DFT results

When C18H14AuCl2PS in P-1, no. 2 is calculated with r2SCAN + spin-orbit coupling, the spin-orbit-induced spin splitting in the valence band is 0.00 meV, the linear-in-k valence-band spin-splitting parameter is 0.00 eV Å, the spin-splitting energy ΔE (CB) is 0.00 meV and the conduction-band spin-splitting coefficient α is 0.00 eV Å.
We ran r2SCAN + spin-orbit coupling on F6HfSn in Fm-3m, no. 225 and found that its spin-orbit-induced spin splitting in the valence band is 0.00 meV, its linear-in-k valence-band spin-splitting parameter is 0.00 eV Å, its spin-splitting energy ΔE (CB) is 0.00 meV and its conduction-band spin-splitting coefficient α is 0.00 eV Å.
When CsTl2CaCl5 in Immm is calculated with r2SCAN + spin-orbit coupling, the spin-orbit-induced spin splitting in the valence band is 0.00 meV, the linear-in-k valence-band spin-splitting parameter is 0.00 eV Å, the spin-splitting energy ΔE (CB) is 0.00 meV and the conduction-band spin-splitting coefficient α is 0.00 eV Å.
When PZT 80/20 (Pb5Zr4TiO15) in P1, no. 1 is calculated with r2SCAN + spin-orbit coupling, the spin-orbit-induced spin splitting in the valence band is 11 meV, the linear-in-k valence-band spin-splitting parameter is 0.29 eV Å and the spin-splitting energy ΔE (CB) is 0.00 meV.
When Cr2O8PbRb2 in R-3m, no. 166 is calculated with r2SCAN + spin-orbit coupling, the spin-orbit-induced spin splitting in the valence band is 0.00 meV, the linear-in-k valence-band spin-splitting parameter is 0.00 eV Å, the spin-splitting energy ΔE (CB) is 0.00 meV and the conduction-band spin-splitting coefficient α is 0.00 eV Å.
We ran r2SCAN + spin-orbit coupling on Br2CN2SrYb in Cm, no. 8 and found that its spin-orbit-induced spin splitting in the valence band is 15 meV and its spin-splitting energy ΔE (CB) is 0.00 meV.
We ran r2SCAN + spin-orbit coupling on AcBO5Si in P3121, no. 152 and found that its spin-orbit-induced spin splitting in the valence band is 2 meV, its linear-in-k valence-band spin-splitting parameter is 0.05 eV Å and its spin-splitting energy ΔE (CB) is 0.00 meV.
We ran r2SCAN + spin-orbit coupling on Cl5Li2Sc in Cmcm, no. 63 and found that its spin-orbit-induced spin splitting in the valence band is 0.00 meV, its linear-in-k valence-band spin-splitting parameter is 0.00 eV Å, its spin-splitting energy ΔE (CB) is 0.00 meV and its conduction-band spin-splitting coefficient α is 0.00 eV Å.
We ran r2SCAN + spin-orbit coupling on Al2O6W in P-31m, no. 162 and found that its spin-orbit-induced spin splitting in the valence band is 0.00 meV, its linear-in-k valence-band spin-splitting parameter is 0.00 eV Å, its spin-splitting energy ΔE (CB) is 0.00 meV and its conduction-band spin-splitting coefficient α is 0.00 eV Å.
When Ba2In2Se5 in Pbca is calculated with r2SCAN + spin-orbit coupling, the spin-orbit-induced spin splitting in the valence band is 0.00 meV, the linear-in-k valence-band spin-splitting parameter is 0.00 eV Å, the spin-splitting energy ΔE (CB) is 0.00 meV and the conduction-band spin-splitting coefficient α is 0.00 eV Å.
We ran r2SCAN + spin-orbit coupling on As3FO12Sr5 in P63/m, no. 176 and found that its spin-orbit-induced spin splitting in the valence band is 0.00 meV, its linear-in-k valence-band spin-splitting parameter is 0.00 eV Å, its spin-splitting energy ΔE (CB) is 0.00 meV and its conduction-band spin-splitting coefficient α is 0.00 eV Å.
We ran r2SCAN + spin-orbit coupling on BaS4SiSn in P21/m, no. 11 and found that its spin-orbit-induced spin splitting in the valence band is 0.00 meV, its linear-in-k valence-band spin-splitting parameter is 0.00 eV Å, its spin-splitting energy ΔE (CB) is 0.00 meV and its conduction-band spin-splitting coefficient α is 0.00 eV Å.
When Cl6Cs2KRb3 in C2/m, no. 12 is calculated with r2SCAN + spin-orbit coupling, the spin-orbit-induced spin splitting in the valence band is 0.00 meV, the linear-in-k valence-band spin-splitting parameter is 0.00 eV Å, the spin-splitting energy ΔE (CB) is 0.00 meV and the conduction-band spin-splitting coefficient α is 0.00 eV Å.
When magnesium selenate (MgSeO4) in Pnma, no. 62 is calculated with r2SCAN + spin-orbit coupling, the spin-orbit-induced spin splitting in the valence band is 0.00 meV, the linear-in-k valence-band spin-splitting parameter is 0.00 eV Å, the spin-splitting energy ΔE (CB) is 0.00 meV and the conduction-band spin-splitting coefficient α is 0.00 eV Å.
We ran r2SCAN + spin-orbit coupling on Ag2MgP2S6 in C2/c and found that its spin-orbit-induced spin splitting in the valence band is 0.00 meV, its linear-in-k valence-band spin-splitting parameter is 0.00 eV Å, its spin-splitting energy ΔE (CB) is 0.00 meV and its conduction-band spin-splitting coefficient α is 0.00 eV Å.
When Br6GeRbSc in P312, no. 149 is calculated with r2SCAN + spin-orbit coupling, the spin-orbit-induced spin splitting in the valence band is 92 meV and the spin-splitting energy ΔE (CB) is 7 meV.
We ran r2SCAN + spin-orbit coupling on Ag2AlAsS4 in P1 and found that its spin-orbit-induced spin splitting in the valence band is 28 meV, its spin-splitting energy ΔE (CB) is 7 meV and its conduction-band spin-splitting coefficient α is 0.14 eV Å.
When potassium tungstate (K2WO4) in C2/m, no. 12 is calculated with r2SCAN + spin-orbit coupling, the spin-orbit-induced spin splitting in the valence band is 0.00 meV, the linear-in-k valence-band spin-splitting parameter is 0.00 eV Å, the spin-splitting energy ΔE (CB) is 0.00 meV and the conduction-band spin-splitting coefficient α is 0.00 eV Å.
We ran r2SCAN + spin-orbit coupling on Ba2SrZn3F12 in R-3m and found that its spin-orbit-induced spin splitting in the valence band is 0.00 meV, its linear-in-k valence-band spin-splitting parameter is 0.00 eV Å, its spin-splitting energy ΔE (CB) is 0.00 meV and its conduction-band spin-splitting coefficient α is 0.00 eV Å.
We ran r2SCAN + spin-orbit coupling on B6FLiO9 in Pna21, no. 33 and found that its spin-orbit-induced spin splitting in the valence band is 0.00 meV and its spin-splitting energy ΔE (CB) is 0.00 meV.
We ran r2SCAN + spin-orbit coupling on BiNi2SbSc2 in Pm, no. 6 and found that its spin-orbit-induced spin splitting in the valence band is 0.00 meV, its spin-splitting energy ΔE (CB) is 8 meV and its conduction-band spin-splitting coefficient α is 0.18 eV Å.
When Cd2Li2O6Te in C2/m, no. 12 is calculated with r2SCAN + spin-orbit coupling, the spin-orbit-induced spin splitting in the valence band is 0.00 meV, the linear-in-k valence-band spin-splitting parameter is 0.00 eV Å, the spin-splitting energy ΔE (CB) is 0.00 meV and the conduction-band spin-splitting coefficient α is 0.00 eV Å.
We ran r2SCAN + spin-orbit coupling on Ag2Cs2Te4Ti in C222, no. 21 and found that its spin-orbit-induced spin splitting in the valence band is 15 meV, its linear-in-k valence-band spin-splitting parameter is 0.19 eV Å, its spin-splitting energy ΔE (CB) is 0.00 meV and its conduction-band spin-splitting coefficient α is 0.10 eV Å.
We ran r2SCAN + spin-orbit coupling on CuKS in Pnma, no. 62 and found that its spin-orbit-induced spin splitting in the valence band is 0.00 meV, its linear-in-k valence-band spin-splitting parameter is 0.00 eV Å, its spin-splitting energy ΔE (CB) is 0.00 meV and its conduction-band spin-splitting coefficient α is 0.00 eV Å.